{"compound": "triclinic LaBN₂", "space_group": "P-1", "method": "G₀W₀@r2SCAN (with r2SCAN's spin-orbit coupling added)", "theoretical least direct gap by G0W0 with spin-orbit coupling [eV]": 3.83, "theoretical excess of the least direct gap over the band gap by G0W0 with spin-orbit coupling [eV]": 0.22}
{"compound": "orthorhombic lithium cadmium tin sulfide (Li₂CdSnS₄)", "space_group": "Pmn2₁", "method": "G₀W₀@r2SCAN (with r2SCAN's spin-orbit coupling added)", "theoretical least direct gap by G0W0 with spin-orbit coupling [eV]": 3.68, "theoretical excess of the least direct gap over the band gap by G0W0 with spin-orbit coupling [eV]": 0.00}
{"compound": "monoclinic magnesium cadmium selenide (Mg₂CdSe₃)", "space_group": "Cc", "method": "G₀W₀@r2SCAN (with r2SCAN's spin-orbit coupling added)", "theoretical least direct gap by G0W0 with spin-orbit coupling [eV]": 3.43, "theoretical excess of the least direct gap over the band gap by G0W0 with spin-orbit coupling [eV]": 0.00}
{"compound": "BaGa2As2", "space_group": "P21/c", "method": "G₀W₀@r2SCAN (with r2SCAN's spin-orbit coupling added)", "theoretical least direct gap by G0W0 with spin-orbit coupling [eV]": 1.97, "theoretical excess of the least direct gap over the band gap by G0W0 with spin-orbit coupling [eV]": 0.12}